Simulation summary

HSE06 predicts that the (110) surface of InN in F-43m (8.8 Å film) has an ionisation energy of 5.85 eV. r²SCAN predicts that the BeZn2S2Se(11-20) surface in P3m1, No. 156 (3.7 Å film) has a specific surface energy of 0.31 J/m^2. HSEsol gives BiBa3N in P63/mmc, No. 194 a computed widest band gap in the vicinity of the Fermi level of 1.369 eV and a computed energy gap between occupied and unoccupied states of 1.369 eV. PBE predicts that the Si2CGe(11-20) surface in P3m1, No. 156 (3.4 Å film) has a conduction band minimum below the vacuum level of 4.20 eV. In the lab, bulk GeO2 (hexagonal, quartz type, P3121) shows a band gap of 6.6 eV. HSE06 predicts that the quartz-type germanium oxide(0001) surface (9.5 Å film) has a computed E_g^dir of 5.246 eV. r²SCAN gives the Ni3Sn3Bi(010) surface in Cm, No. 8 (8.2 Å film) a work function φ of 4.50 eV. PBEsol predicts that HfTi2N3 in P-3m1, No. 164 has an average DOS within approximately ±0.2 eV of the Fermi level of 0.350 states/eV per atom, a Hill shear modulus of 186.6 GPa, a Young's modulus (Voigt–Reuss–Hill average) of 459.3 GPa, an elastic stiffness coefficient c11 of 515.8 GPa, an elastic stiffness coefficient c12 of 140.9 GPa and an elastic stiffness coefficient c13 of 189.4 GPa. r2SCAN+D4 predicts that CdSiBi2 in I-42d, No. 122 has a mean atomic volume of 33.2 Å3/atom.